Calculated properties

## TiO$_2$-II
r2SCAN meta-GGA results
E$_f$: -3.4 eV/atom
experimental value: TiO2 (phase not stated): formation enthalpy -918 kJ/mol (298 K)